Calculated properties

Task: estimate the SevenNet-0 (machine-learned potential) result for HfZr2Ni (#123).
Answer: E_f -0.2 eV per atom

Q: What does DFT (PBEsol) give for NaHgSb (#129)?
A: The E_f is -0.2 eV per atom.

Task: estimate the optB86b-vdW result for GaTaO4 (#12) (remark: doubtful: it includes the strain energy of another functional's geometry).
Answer: E_f -2.6 eV per atom

Task: estimate the DFT (PBEsol) result for TiSi4C5 (#82).
Answer: E_f -0.2 eV per atom

Task: estimate the DFT (PBEsol) result for MnFe3Au2C2 (Pm).
Answer: E_f 0.0 eV per atom

Task: estimate the vdW-DF-cx result for InSb3Se2Te4 (#160) (remark: doubtful: it includes the strain energy of another functional's geometry).
Answer: E_f -0.2 eV per atom

Q: What does DFT (r2SCAN) give for HgPb3S4 (#215)?
A: The E_f is -0.4 eV per atom.

Task: estimate the DFT (LDA) result for CsLaCdTe3 (#63) (remark: doubtful: it includes the strain energy of another functional's geometry).
Answer: E_f -1.1 eV per atom

Task: estimate the DFT (PBEsol) result for PbHg2MgS4 (#82).
Answer: E_f -0.5 eV per atom

Q: What does DFT (r2SCAN) give for Au2AgZn (P4/mmm)?
A: The E_f is -0.2 eV per atom.

Q: What does DFT (PBEsol) give for HfTi2Zn3 (P4/mmm)?
A: The E_f is -0.2 eV per atom.

Q: What does hybrid DFT (HSE06) give for MoSbAs (#36)?
A: The E_f is -0.1 eV per atom.

Task: estimate the hybrid DFT (HSE06) result for HfZr2Ru3 (#123).
Answer: E_f -0.9 eV per atom

Q: What does DFT (PBEsol) give for ordered CdS0.6Se0.4 (#166)?
A: The E_f is -0.5 eV per atom.

Task: estimate the PET-OMAD-S (machine-learned potential) result for Ca2PdPtH8 (#12) (remark: doubtful: it relaxed to a cell whose proportions differ from the given one's by over 8%).
Answer: E_f -0.4 eV per atom

Task: estimate the hybrid DFT (HSE06) result for LaAg3In2 (#65).
Answer: E_f -0.3 eV per atom